formula, symmetry, functional, net magnetic moment [μB per atom]
Ba1 Mg2 Se3, "Cmc21, No. 36", PBEsol, 0.00
anglesite (PbSO4), "Pnma, No. 62", HSE06, 0.00
Al1 B4 Be1, "Cmmm, No. 65", PBE, 0.00
Be1 Hf2 Si1, "Pmn21, No. 31", r²SCAN, 0.00
Br1 Cl1 Si1, "P21/m, No. 11", r²SCAN+rVV10, 0.00
F2 S3 Sn1 Sr2, "Pnma, No. 62", r²SCAN, 0.00
Be1 H4 Na2, "P21/m, No. 11", r²SCAN, 0.00
Cl2 La2 Sb1, "P-3m1, No. 164", r²SCAN+rVV10, 0.00
Cs1 Sb2 Zn2, "I4/mmm, No. 139", r²SCAN+rVV10, 0.00
As3 La1 Ni3 O1 Sr1, "P4/nmm, No. 129", r²SCAN, 0.00
Ba2 Zn1, "I4/mmm, No. 139", r²SCAN+rVV10, 0.00
Na1 O8 P2 Sb1, "R-3, No. 148", r²SCAN, 0.00
As2 Ca1 Pb2, "R-3m, No. 166", r²SCAN+rVV10, 0.00
As1 Li2 Sb1 Te4, "R-3m, No. 166", r²SCAN+rVV10, 0.00
Bi1 Ca2 Rh3, "R-3m, No. 166", r²SCAN, 0.00
Ca3 Hg4 Po1, "R-3m, No. 166", r²SCAN, 0.00
Al2 B4 Mg1, "Immm, No. 71", PBEsol, 0.00
ScIrTe, F-43m, r²SCAN, 0.00
vulcanite (CuTe), -, LDA, 0.00
As2 Bi1 K3 Sn3, "Cmc21, No. 36", r²SCAN, 0.00
Co2 Cs1 Se6 Ta1, "P-31m, No. 162", r²SCAN, 0.00
Ca1 Cu4 Ni1, "P-6m2, No. 187", r²SCAN, 0.00
Cl1 Cu1, "F-43m, No. 216", B3LYP, 0.00
Te2 Tl2 Zn1, "Ibam, No. 72", r²SCAN+rVV10, 0.00